Simulation summary

* rhombohedral GaGeSi6 (R3, No. 146): DFT (r2SCAN) DOS within ~0.2 eV of E_F 0.183 states/eV per atom
* orthorhombic La2MgSr (Pmm2, No. 25): WC DOS within ~0.2 eV of E_F 1.258 states/eV per atom, average electron speed at the Fermi level 2.597 10⁵ m/s
* rhombohedral Sn4PdCo2 (R-3m, No. 166): hybrid DFT (HSE06) DOS within ~0.2 eV of E_F 0.401 states/eV per atom
* hexagonal In2Ni3Ge (P6/mmm, No. 191), -2.4% biaxial strain in the (11-20) plane: DFT (LDA) DOS within ~0.2 eV of E_F 0.550 states/eV per atom
* rhombohedral AuAg3Se2 (R32, No. 155), +1% uniaxial strain along [11-20]: DFT-PBEsol DOS within ~0.2 eV of E_F 0.065 states/eV per atom, strain energy E_s 0.156 meV atom⁻¹, σ_uniaxial (tensile > 0) 0.240 GPa
* hexagonal SnAuLa (P6_3mc, No. 186), -1% biaxial strain in the (0001) plane: DFT-PBEsol (remark: doubtful: the average over energy may be far from the value at the Fermi level itself, and can even change the other way) DOS within ~0.2 eV of E_F 0.220 states/eV per atom
* orthorhombic AgLi3 (Cmmm, No. 65): N12 DOS within ~0.2 eV of E_F 0.399 states/eV per atom, average electron speed at the Fermi level 7.427 10⁵ m/s
* rhombohedral ordered Sn1.5Ge1.5Pb (R3m, No. 160): rSCAN DOS within ~0.2 eV of E_F 0.105 states/eV per atom
* tetragonal VTiGe (P4/nmm, No. 129): DFT (LDA) DOS within ~0.2 eV of E_F 0.562 states/eV per atom
* hexagonal In3Ru2Ti3 (P-62m, No. 189): hybrid DFT (HSE06) DOS within ~0.2 eV of E_F 0.609 states/eV per atom
* hexagonal hafnium disilicide (P6_222, No. 180): hybrid DFT (HSE06) DOS within ~0.2 eV of E_F 0.277 states/eV per atom
* orthorhombic ordered Nb0.5Ta0.5W2 (Cmmm, No. 65): DFT-PBEsol DOS within ~0.2 eV of E_F 0.387 states/eV per atom, G_Hill 126.4 GPa, modulus of elasticity (Hill average) 329.2 GPa, orientationally averaged unscreened plasma frequency 6.841 eV, bulk resistivity × MFP, directional mean 9.764 10⁻¹⁶ Ω m², isotropic Poisson ratio (VRH) 0.303
* GeSn (P-6m2): DFT (LDA) DOS within ~0.2 eV of E_F 0.061 states/eV per atom
* tetragonal Sn2Co2LaB (P4/mmm, No. 123), on the lattice of LaCo2Ga2B: hybrid DFT (HSE06) DOS within ~0.2 eV of E_F 0.235 states/eV per atom, spin polarization P close to the Fermi level -1.56 %, maximum site-projected spin moment 1.098 μB
* orthorhombic Cu3S (Cmcm, No. 63): DFT (r2SCAN) (remark: doubtful: it relaxed to a cell whose proportions differ from the given one's by over 8%) DOS within ~0.2 eV of E_F 0.388 states/eV per atom
* orthorhombic RuW2 (Cmmm, No. 65): DFT-PBEsol DOS within ~0.2 eV of E_F 0.784 states/eV per atom
* orthorhombic AlCu2Au (Pmmm, No. 47), on the lattice of AuCu2Zn: optB88-vdW DOS within ~0.2 eV of E_F 0.297 states/eV per atom, average electron speed at the Fermi level 9.760 10⁵ m/s
* hexagonal Cu3Y3SiGe2 (P-62m, No. 189): hybrid DFT (HSE06) DOS within ~0.2 eV of E_F 0.079 states/eV per atom
* cubic GaCu2Ti (Fm-3m, No. 225): DFT-PBEsol DOS within ~0.2 eV of E_F 0.415 states/eV per atom, average electron speed at the Fermi level 5.004 10⁵ m/s, orientationally averaged unscreened plasma frequency 4.738 eV, bulk resistivity × MFP, directional mean 11.43 10⁻¹⁶ Ω m²
* cubic CdCu4Sc (F-43m, No. 216), +1.2% biaxial strain in the (110) plane: r²SCAN+SOC DOS within ~0.2 eV of E_F 0.471 states/eV per atom, strain energy E_s 3.000 meV atom⁻¹, direction-averaged in-plane stress σ_ip (positive for tension) 2.760 GPa
* orthorhombic AuK2Br2Cl2 (Cmmm, No. 65), -0.5% biaxial strain in the (001) plane: DFT-PBEsol DOS within ~0.2 eV of E_F 0.414 states/eV per atom, strain energy E_s 0.104 meV atom⁻¹, direction-averaged in-plane stress σ_ip (positive for tension) -0.160 GPa
* tetragonal CuY2Lu (P4/mmm, No. 123): PBEsol+SOC DOS within ~0.2 eV of E_F 1.477 states/eV per atom, average electron speed at the Fermi level 2.343 10⁵ m/s
* trigonal In2AuPd (P-3m1, No. 164): DFT (LDA) DOS within ~0.2 eV of E_F 0.421 states/eV per atom, average electron speed at the Fermi level 9.077 10⁵ m/s
* Li3Te (Pm-3m), on the lattice of Ag3Te: DFT (r2SCAN) DOS within ~0.2 eV of E_F 0.184 states/eV per atom, orientationally averaged unscreened plasma frequency 3.673 eV, bulk resistivity × MFP, directional mean 27.51 10⁻¹⁶ Ω m²